Calculated properties

When ZnAl2Te4 (I-4) (wavelength: 193) is calculated with HSE06, the HSE06 refractive index at 193 nm is 1.83 and the optical birefringence at a wavelength of 193 nm based on the HSE06 electronic structure is 0.026.